First-principles data

Within r²SCAN+rVV10//rev-vdW-DF2, cyclo[C(C(CH)(CH3))CHCHC(CH2)CHCH]_ad → cyclo[C(C(C)(CH3))CHCHC(CH2)CHCH]_ad + H_ad on the (10-11) surface of Ru (remark: not checked against measurements) is found to have a reaction energy for separately adsorbed reactants and products of -0.40 eV. the elementary step CH2NH(ad) → CH2(ad) + NH(ad) on ε-TaN(10-11) terminated by N atoms was studied in RPBE//rev-vdW-DF2 (remark: not checked against measurements), where its reaction energy for separately adsorbed reactants and products equals -0.76 eV. Ti(NH)Br(ad) → Ti(HBr)N(ad) on TiN(100) (N/Ti-terminated) was studied in optB88-vdW//rev-vdW-DF2 (remark: this method puts whole depositions too far uphill), where its reaction energy for separately adsorbed reactants and products equals 3.04 eV. Within PBE0-D3(BJ) on r²SCAN+rVV10 geometries, the reaction Si-H + NH3 → Si-NH2 + H2 of one molecule with one Si-H bond in hydrogenated amorphous silicon carbide (SiC:H) with 42% H (modelled as Si40C44H60) (lowest found in a search over such bonds) (remark: the same calculation in r2SCAN+rVV10 missed its lab check on reaction energies; the glass is a bond-switching model) is found to have a reaction energy (relative to the gas-phase molecule and pristine glass, by-product in the gas phase, negative if exothermic) of -0.39 eV. HI* + O* → OH* + I* on Rh(111) was studied in r²SCAN+rVV10//rev-vdW-DF2 (remark: not checked against measurements; the slab's lower magnetic state isn't used), where its reaction energy for separately adsorbed reactants and products equals -1.98 eV. Within RPBE//rev-vdW-DF2, the reaction TaCp(CO)* → Ta(Cp)* + CO* on Si-terminated TaSi2(10-12) (remark: this method puts whole depositions too far uphill; the surface itself rearranges) is found to have a reaction energy for separately adsorbed reactants and products of -0.78 eV. Within r²SCAN+rVV10//rev-vdW-DF2, the reaction Mo((CH3)3CN)* + O* → Mo(CH3C(CH2)(CH3)N)* + OH* on Mo(321) (remark: this method puts whole depositions too far uphill) is found to have a reaction energy for separately adsorbed reactants and products of 0.32 eV. Within optB88-vdW//rev-vdW-DF2, the reaction CH3NH2* → CH3* + NH2* on Al-terminated Al3Ti(110) (remark: not checked against measurements) is found to have a reaction energy for separately adsorbed reactants and products of -0.62 eV. Within r²SCAN+rVV10, the reaction Hf(NMe2)4 → HfC8H24N4(H)* (in which the surface's O-H bond parts, with what it took from the surface in brackets; Hf(NMe2)4 = tetrakis(dimethylamido)hafnium) at a full inhibitor layer of iodoethane (bound by EtI → C2H5* + I*; 1.7 per nm²) on amorphous HfO2 with 6.7 OH/nm² (lateral cell area: 1.19 nm²) (remark: not checked against measurements; one patch of a glass that a learned potential made; other bonds change too) is found to have a reaction energy with the products still adsorbed, referenced to the separated reactants of -2.11 eV. the elementary step cyclo[C(CCH)CCHCHCH]* → cyclo[C(CCH)CCCHCH]* + H* on the Ir(211) surface was studied in optB88-vdW//rev-vdW-DF2 (remark: not checked against measurements), where its reaction energy for separately adsorbed reactants and products equals 0.35 eV. the reaction cyclo[CH(SiCl)CHCHCHCH]* → cyclo[CH(Si)CHCHCHCH]* + Cl* on Si-terminated TiSi(210) (axes b < c < a) was studied in RPBE//rev-vdW-DF2 (remark: not checked against measurements), where its reaction energy for separately adsorbed reactants and products equals 0.10 eV. Within optB88-vdW//rev-vdW-DF2, Cl loss from cyclic CH(SiCl)CHCHCHCH* to cyclic CH(Si)CHCHCHCH* and adsorbed Cl on Si-terminated NbSi2(10-12) (remark: not checked against measurements) is found to have a reaction energy for separately adsorbed reactants and products of -0.60 eV. the decomposition of *N2 to 2 *N over tetragonal MoSi2(112) with silicon termination was studied in RPBE//rev-vdW-DF2 (remark: not checked against measurements; the surface itself rearranges), where its reaction energy for separately adsorbed reactants and products equals -1.10 eV. Within optB88-vdW//r²SCAN+rVV10, the reaction N-H* + PH2(tBu) → N-PH2* + isobutane (PH2(tBu) = (tert-butyl)phosphine) on amorphous Si3N4 with surface densities of 4.3 NH2 and 4.3 NH per nm² (lateral cell area: 1.16 nm²) (remark: not checked against measurements; its edge-sharing tetrahedra may be unusually reactive; one patch of a glass that a learned potential made; the slab has a lower form) is found to have a reaction energy with the products still adsorbed, referenced to the separated reactants of -0.63 eV, an energy of the separated products relative to the separated reactants of -0.21 eV, an overall energy change from isolated reactants to isolated products (with annealing of the surface) of -0.38 eV and a desorption energy E_des of the gas-phase product of 0.42 eV. Within optB88-vdW//rev-vdW-DF2, the reaction CH2CH* + O* → C2H2* + OH* on the Cu(111) surface (remark: not checked against measurements) is found to have a reaction energy for separately adsorbed reactants and products of -0.45 eV. The reaction Ga (second layer) + Si (top layer) → Ga (top layer) + Si (second layer) (direct exchange between the top two layers; the two bonded atoms swap places directly, with no adatom or vacancy to help) on clean Si(001)-2x1 (2.36 nm² slab cell) was studied in r²SCAN+rVV10 (remark: not checked against measurements; a bare dimer is flat rather than buckled in some state), where its ΔrE equals -0.57 eV and its reaction energy to the product, at the best site found equals -0.66 eV. the reaction SiCl2N(C(CH3)(NCH(CH3)2))(CH(CH3)2)* → SiClN(C(CH3)(NCH(CH3)2))(CH(CH3)2)* + Cl* on Co/Si-terminated CoSi(100) was studied in rev-vdW-DF2 (remark: not checked against measurements), where its reaction energy for separately adsorbed reactants and products equals 0.12 eV. the formation of NH* and OH* from NH2* and O* on the Si-terminated (021) surface of C49-TiSi2 (lattice constants a < c < b) was studied in rev-vdW-DF2 (remark: not checked against measurements), where its reaction energy for separately adsorbed reactants and products equals 0.50 eV. Within r²SCAN+rVV10//rev-vdW-DF2, the fragmentation of adsorbed SiCl3N(CH3)2 into N(CH3)2 and SiCl3 adspecies on Si-terminated NiSi2(111) (remark: not checked against measurements) is found to have a reaction energy for separately adsorbed reactants and products of -0.86 eV. The reaction Cl* + H* → HCl(g) (recombinative desorption) at neighbouring atoms of two dimers in one row (Ge-Cl and Ge-H) on otherwise H-covered Si(001)-2×1, with its top three layers of Ge (2.36 nm² cell) was studied in HSE06-D3(BJ)//r²SCAN+rVV10 (remark: not checked against measurements; its electronic state is in doubt), where its ΔEr to the adsorbed product state, prior to desorption equals 2.56 eV and its desorption energy E_des (gaseous product) equals -0.18 eV. Within rev-vdW-DF2//r²SCAN+rVV10, the reaction AsH3(g) → AsH2* + H* (dissociative adsorption) at the two atoms of one dimer (bare Si and bare Si) on clean Si(001)-(2×1) with a single substitutional As in the top layer, at the nearest equivalent site not directly bonded to the reaction site (2.36 nm² slab cell) (remark: not checked against measurements) is found to have an energy of reaction, from isolated reactants to product of -2.33 eV. Within r²SCAN+rVV10//rev-vdW-DF2, *ScHI2 + *H → *ScI2 + *H2 on the mixed Al/Sc-terminated Al3Sc(111) surface (remark: this method puts whole depositions too far uphill) is found to have a reaction energy for separately adsorbed reactants and products of 0.61 eV. Within optB88-vdW//r²SCAN+rVV10, the reaction O-H* + MoO2Cl2 → O-MoO2Cl* + HCl at a full inhibitor layer of ethanethiol (bound by EtSH + OH* → C2H5S* + H2O; 4.5 per nm²) on amorphous Al2O3 with 7.2 OH/nm² (lateral cell area: 1.11 nm²) (remark: not checked against measurements; one patch of a glass that a learned potential made; the slab has a lower form) is found to have a reaction energy with the products still adsorbed, referenced to the separated reactants of -0.26 eV. The reaction toluidine → C7H8N* + H* (by N-H scission, opening one of the surface's Si-O bonds; toluidine = p-toluidine) on amorphous SiO2 with 4.1 OH/nm² (lateral cell area: 1.45 nm²) was studied in optB88-vdW//r²SCAN+rVV10 (remark: not checked against measurements; one patch of a glass that a learned potential made; the slab has a lower form), where its reaction energy with the products still adsorbed, referenced to the separated reactants equals -0.47 eV. Within HSE06-D3(BJ)//r²SCAN+rVV10, the reaction [C4H9S]* + MoCl5 → Cl* + [C4H9S]MoCl4 at a full inhibitor layer of butanethiol (bound by BuSH + OH* → C4H9S* + H2O; 2.7 per nm²), less one molecule per cell, on amorphous TiO2 with 4.1 OH per nm² (1.46 nm² cell) (remark: not checked against measurements; one patch of a glass that a learned potential made; the separated products may be too high) is found to have an energy of the separated products relative to the separated reactants of -0.56 eV. Within RPBE//rev-vdW-DF2, the loss of one Br atom from adsorbed SiBr3CH3 to the W(110) surface, leaving SiBr2CH3* and Br* (remark: not checked against measurements) is found to have a reaction energy for separately adsorbed reactants and products of -2.49 eV. Within optB88-vdW//rev-vdW-DF2, the reaction AlCl3F* → AlCl2F* + Cl* on Al/Ir-terminated IrAl(110) (remark: this method puts whole depositions too far uphill) is found to have a reaction energy for separately adsorbed reactants and products of -0.40 eV. *Al(CH3)2Cl → *Al(CH3)2 + *Cl on Al3Ta(110) (Al-terminated) was studied in optB88-vdW//rev-vdW-DF2 (remark: this method puts whole depositions too far uphill), where its reaction energy for separately adsorbed reactants and products equals 0.41 eV. the reaction TiF* + H* → Ti* + HF* on Al-terminated γ-TiAl(110) was studied in r²SCAN+rVV10//rev-vdW-DF2 (remark: this method puts whole depositions too far uphill; the energy of spin polarization is rev-vdW-DF2's; the slab's lower magnetic state isn't used), where its reaction energy for separately adsorbed reactants and products equals 2.73 eV. Within optB88-vdW//r²SCAN+rVV10, the reaction N-H* + MoOCl4 → N-MoOCl3* + HCl on amorphous Si2N2O (1.7 NH2/nm², 3.4 OH/nm², 3.4 NH/nm²) (lateral cell area: 1.18 nm²) (remark: not checked against measurements; its edge-sharing tetrahedra may be unusually reactive; one patch of a glass that a learned potential made; other bonds change too; the slab has a lower form) is found to have a reaction energy with the products still adsorbed, referenced to the separated reactants of -0.51 eV, an energy of the separated products relative to the separated reactants of -0.19 eV and a desorption energy E_des of the gas-phase product of 0.32 eV. AlHF2(ads) → AlHF(ads) + F(ads) on NiAl(110) with mixed Al/Ni termination was studied in rev-vdW-DF2 (remark: this method puts whole depositions too far uphill), where its reaction energy for separately adsorbed reactants and products equals 0.88 eV. the reaction CH3N(CH)CH2CH2N(CH2)CH3* → CH3N(C)CH2CH2N(CH2)CH3* + H* on Al/Co-terminated CoAl(110) was studied in optB88-vdW//rev-vdW-DF2 (remark: not checked against measurements), where its reaction energy for separately adsorbed reactants and products equals -1.35 eV.